{"formula": "silicon carbide", "sg": "F-43m", "case": "intrinsic stacking fault (ISF) on (111), 3% compressive strain normal to the plane, including the work done against the constant normal stress", "xc": "LDA on r²SCAN geometries", "step in an electron's potential energy across the fault (going towards the cation face) [eV]": 0.332}
{"formula": "cadmium telluride", "sg": "F-43m", "case": "extrinsic stacking fault (ESF) on (111)", "xc": "LDA on r²SCAN geometries", "step in an electron's potential energy across the fault (going towards the cation face) [eV]": 0.004}
{"formula": "indium(III) arsenide", "sg": "F-43m", "case": "intrinsic stacking fault (ISF) on (111)", "xc": "PBEsol on r²SCAN geometries", "step in an electron's potential energy across the fault (going towards the cation face) [eV]": 0.018}
{"formula": "gallium(III) phosphide", "sg": "F-43m", "case": "CTB on (111), rotation twin", "xc": "LDA on r²SCAN geometries", "step in an electron's potential energy across the fault (going towards the cation face) [eV]": -0.010}
{"formula": "gallium(III) arsenide", "sg": "P6₃mc", "case": "(0001) lamella of four cubic-stacked layers, two-interface total", "xc": "LDA on r²SCAN geometries", "step in an electron's potential energy across the fault (going towards the cation face) [eV]": 0.012}
{"formula": "gallium(III) nitride", "sg": "P6₃mc", "case": "(0001) I1 intrinsic stacking fault, ε⊥ = +3% (tension positive), energies as enthalpies at the resulting constant normal stress", "xc": "LDA on r²SCAN geometries", "step in an electron's potential energy across the fault (going towards the cation face) [eV]": -0.061}
{"formula": "zinc telluride", "sg": "F-43m", "case": "intrinsic stacking fault (ISF) on (111)", "xc": "HSE06 on r²SCAN geometries", "step in an electron's potential energy across the fault (going towards the cation face) [eV]": -0.014}
{"formula": "zinc sulphide", "sg": "F-43m", "case": "CTB on (111), rotational twin, εxx = εyy = +2% (x, y in the twin plane)", "xc": "LDA on r²SCAN geometries", "step in an electron's potential energy across the fault (going towards the cation face) [eV]": 0.016}